- ZB InP, phosphorus self-interstitial, charge +3, atom: In with 4 P at 2.54 to 2.83 Å, 5.2 Å from the defect: r2SCAN ground-state q_Bader(In) 0.81 e, Δq_Bader(In) relative to the pristine bulk -0.01 e